First-principles data

| Compound | Space group | System | Theory | Remark | Result |
|---|---|---|---|---|---|
| zinc-blende CdTe | F-43m | - | RPBE+D3 | doubtful: it includes the strain energy of another functional's geometry | ΔE relative to the WZ phase 0.52 meV/atom |
| chromium(III) nitride | I4/mmm | (001) in-plane biaxial strain of +2.4% | PW91 | doubtful | DOS near EF (about ±0.4 eV) 0.520 states/eV per atom |